Computed values

Compound, Symmetry, System, Theory, Remark, Result, lab value
Ba1 O9 Si4, P-6c2, "Cu_Si (6-fold site), 1 of 8 replaced", DFT-HSE06, -, calculated widest gap near the Fermi level 3.471 eV; calculated gap between filled and empty levels 0.289 eV; net spin moment of the cell 1 μB; largest spin moment on one atom 1.055 μB, -
ZB gallium(III) arsenide, -, "P_Ga, 1 of 16 replaced", DFT-HSE06, doubtful, calculated widest gap near the Fermi level 0.525 eV, "undoped GaAs (sphalerite, F-43m): band gap = 1.43 eV (at Γ)"
ordered WSe0.5Te1.5, P-3m1, -, DD-r2SCANH, -, calculated widest gap near the Fermi level 0.901 eV; calculated gap between filled and empty levels 0.901 eV, -
Cu4Ga3AlO8, P-3m1, "N substituting for O (site 1 of 4), 3.12% N", DFT-HSE06, -, calculated widest gap near the Fermi level 2.130 eV; calculated gap between filled and empty levels 0.000 eV, -
Na2H4AlO4Cl, P4/nmm, -, HSEsol, -, calculated widest gap near the Fermi level 6.288 eV; calculated gap between filled and empty levels 6.288 eV, -
Cl1 I2 Zr1, Amm2, "S_I (site 2 of 3), 1 of 16 replaced", r2SCAN+D3(BJ), doubtful, calculated widest gap near the Fermi level 0.379 eV, -
CaBiO2I, I4mm, "Y substituting for Ca, 1 in 5", DFT-HSE06, -, calculated widest gap near the Fermi level 2.689 eV; calculated gap between filled and empty levels 0.000 eV, -
karrooite (magnesium dititanate), Cmcm, "Cu_Mg, 1 of 6 replaced", RS-DDH, -, calculated widest gap near the Fermi level 4.110 eV; calculated gap between filled and empty levels 4.110 eV; net spin moment of the cell 1 μB; largest spin moment on one atom 0.771 μB, undoped MgTi2O5 (Cmcm): band gap = 3.6 eV (298 K)